First-principles data

* gallium nitride GaN, F_N-Fe_Ga, charge +1, spin 2, about Cs symmetry, nucleus: Ga with 4 N at 1.92 to 1.96 Å, 3.21 Å from the atom with the most spin, mean of 2 alike: HSE (remark: the isotropic part lacks core polarization) ⁶⁹Ga isotropic hyperfine coupling 13.4 MHz, axial hyperfine coupling constant b of ⁶⁹Ga (with A∥ = a + 2b) 1.13 MHz